{"compound": "LiRuF6 (lithium ruthenium fluoride)", "space_group": "R-3", "system": "u: 8.0, j: 1.2, double counting: following, bands: r2scan, kelvin: 1200, wavelength: 633", "method": "r²SCAN+DMFT at 1200 K with U = 8 eV, J = 1.2 eV and no U on the anions", "absorption coefficient at 633 nm by DMFT [per μm]": 0.0}